Simulation summary

Zr3Hf2TiGe2Si (Amm2, no. 38) by PET-OMat-S (machine-learned potential) => bulk modulus B0 125 GPa
YSc2InN4 (Pmmm) by PET-OMat-S (machine-learned potential) => bulk modulus B0 170 GPa